Simulation summary

Calculations on an O atom (bonded to 2 In and 2 Zn; 2.88 Å from the defect) at an O vacancy holding one H (charge -1; as H on metal; the missing O was bonded to 1 In and 3 Zn; nearest metals Zn at 1.7 Å, In at 2.0 Å, Zn at 2.3 Å, Zn at 3.1 Å and Zn at 3.2 Å) in amorphous InGaZnO4 of low density (4.75 g/cm³) with DFT-r2SCAN (remark: not checked against measurements; a learned potential made the glass; it may ionize in a larger cell; metals trap two of the electrons, and in HSE06 such forms are almost never as stable as charge +1; without the cell's charged background, about 0.2 eV higher per unit of positive charge; with the core hole its sign may differ) yield an initial-state chemical shift of the O 1s binding energy from its mean in the defect-free film of -0.17 eV and an initial-state O 1s core-level binding energy shift relative to the same atom in the defect-free structure of -0.27 eV.